DFT results

compound & symmetry & case & method & energy relative to the Cm order with 20% unlike pairs [meV/atom] \\
\hline
O$_{8}$V$_{2}$W & P1 & P1-ordered, unlike-pair fraction 30% & PET-OMat-S (machine-learned potential) & 34.94 \\